First-principles data

PBEsol on HSE06 bands + spin-orbit coupling gives B1 magnesium telluride (+1.5% (001) biaxial strain) an electron mobility at 300 K (mean over directions) of 190.0 cm²/(V s), an electron mobility at 300 K (in the strained plane, on average) of 213.3 cm²/(V s), an electron mobility at 300 K (normal to the strained plane) of 143.4 cm²/(V s), a hole mobility at 300 K (mean over directions) of 42.12 cm²/(V s), a hole mobility at 300 K (in the strained plane, on average) of 45.64 cm²/(V s) and a hole mobility at 300 K (normal to the strained plane) of 35.07 cm²/(V s). PBEsol on HSE06 bands + spin-orbit coupling gives O2 Sc2 Se1 (P-3m1, no. 164) an electron mobility at 300 K (mean over directions) of 57.25 cm²/(V s), an electron mobility at 300 K (in the basal plane) of 62.62 cm²/(V s), an electron mobility at 300 K (along c) of 46.51 cm²/(V s), an electron mobility at 300 K (along the stress) of 46.51 cm²/(V s), an electron mobility at 300 K (across the stress, on average) of 62.62 cm²/(V s) and a hole mobility at 300 K (mean over directions) of 64.43 cm²/(V s). PBEsol on HSE06 bands + spin-orbit coupling predicts that ZnSiN2 (R3m) (+4.5% shear strain between [1-100] and [0001]) has an electron mobility at 300 K (mean over directions) of 746.0 cm²/(V s) and a hole mobility at 300 K (mean over directions) of 47.37 cm²/(V s). PBEsol on HSE06 bands + spin-orbit coupling predicts that ScInAl2N4 (P2/m) (-1% biaxial strain in the (001) plane) has an electron mobility at 300 K (mean over directions) of 139.6 cm²/(V s), an electron mobility at 300 K (in the strained plane, on average) of 136.5 cm²/(V s) and an electron mobility at 300 K (normal to the strained plane) of 145.9 cm²/(V s).